tetragonal In₂AuSrGe (space group #107) was studied in MS-B86bl, where its electronic density of states near the Fermi level (within about 0.2 eV) equals 0.271 states/eV per atom.

tetragonal aluminum monoxycarbide (Al₂CO) (space group #122) was studied in AM05, where its formation enthalpy equals -1.2 eV/atom.

Within DFT-r2SCAN, monoclinic Sn₄PbMgSe₆ (space group #10) (remark: without LO-TO splitting) is found to have a highest optical phonon frequency at Γ of 196 cm⁻¹.

tetragonal Bi₂SnZn (space group #122) (-0.75% uniaxial strain along [001]) was studied in PET-OMat-S (machine-learned potential), where its mean atomic volume equals 36 Å3/atom.

tetragonal tungsten trioxide (WO₃) (space group #113) (-0.75% biaxial strain in the (100) plane) was studied in DFT-HSE06 (remark: without LO-TO splitting), where its highest optical phonon frequency at Γ equals 1081 cm⁻¹.

tetragonal AlMg₂AgTe₄ (space group #121) (at 1.5 GPa) was studied in DFT-PBEsol (remark: without LO-TO splitting), where its highest optical phonon frequency at Γ equals 316 cm⁻¹.

HgCN2 (space group P21/c) (-2.4% uniaxial strain along [001]) was studied in optB88-vdW, where its theoretical energy gap equals 1.9 eV.

Within DSH, monoclinic silver diphosphide (AgP₂) (space group #14) (-1% biaxial strain in the (100) plane) is found to have a theoretical energy gap of 1.1 eV.